Calculated properties

## hydroxylated monoclinic ($\bar{1}$11) HfO$_2$ with surface densities of 2.3 × 10¹⁴ cm⁻² terminal OH, 2.3 × 10¹⁴ cm⁻² bridging OH and 2.3 × 10¹⁴ cm⁻² H$_2$O, Si atom (in C4H12NSi; bonded to 2 H and N, and to O of the surface) of the adsorbed product of the step O-H* + SiH2(NEt2)2 → O-SiH2(NEt2)* + HNEt2, coverage 0.76 per nm²
r²SCAN ΔSCF on r²SCAN+rVV10 geometries results
remark: its lab check passed, but had no case like this; the product may have lower forms
E$_B$(Si 2p3/2) (adsorbate-free surface E$_{vac}$ = 0, calibrated to one experimental line): 105.88 eV

## bare β-Si3N4(10-10), surface Si atom (bonded to 3 N, and to C of the adsorbate; 0.5 Å above the adsorbate-free surface's top heavy atom) beside reacted ZnEt2 (split into C2H5Zn (on N) and C2H5 (on Si)), coverage 0.76 per nm²
PBEsol ΔSCF on r²SCAN+rVV10 geometries results
remark: its lab check passed, but had no case like this; other products may be lower
E$_B$(Si 2p3/2) (adsorbate-free surface E$_{vac}$ = 0, calibrated to one experimental line): 107.08 eV
Si 2p3/2 core-level shift with respect to the substrate line: -0.19 eV

## dimerized (100) face of Si$_{0.5}$Ge$_{0.5}$, each dimer carrying OH on its silicon atom and H on its germanium atom, with the OH groups zigzagging from side to side along the row, surface Si atom (bonded to O and 2 Si, and to F of the adsorbate; 1.5 Å below the adsorbate-free surface's top heavy atom) beside reacted NF3 (split into F2N (on Ge) and F (on Si)), coverage 0.82 per nm²
PBEsol ΔSCF on r²SCAN+rVV10 geometries results
remark: one random arrangement of the alloy; other products may be lower
E$_B$(Si 2p3/2) (adsorbate-free surface E$_{vac}$ = 0, calibrated to one experimental line): 105.34 eV
Si 2p3/2 core-level shift with respect to the substrate line: 1.58 eV

## F-terminated Si(100)-(2×1) (one F per dimer atom), surface Si atom (bonded to 3 Si, and to F of the adsorbate; 2.8 Å below the adsorbate-free surface's top heavy atom) beside reacted ClF3 (split into Cl (on Si) and 3 × F (on Si)), coverage 0.85 per nm²
PBEsol ΔSCF on r²SCAN+rVV10 geometries results
remark: other products may be lower
E$_B$(Si 2p3/2) (adsorbate-free surface E$_{vac}$ = 0, calibrated to one experimental line): 106.57 eV
Si 2p3/2 core-level shift with respect to the substrate line: 0.93 eV